Calculated properties

formula; space group; case; method; lattice thermal conductivity [W m⁻¹ K⁻¹]; lattice contribution to thermal conductivity in the isotopically pure limit [W m⁻¹ K⁻¹]; lattice thermal conductivity at a crystallite size of 100 nm [W m⁻¹ K⁻¹]; lattice thermal diffusivity [mm²/s]; CV per unit volume [MJ/(m³ K)]; heat-capacity-weighted anharmonic linewidth-to-frequency ratio in percent
FeSeS; P2_1/c; absolute temperature 600 K; r2SCAN meta-GGA; 12; 12; 8.3; 4.3; 2.67; 0.55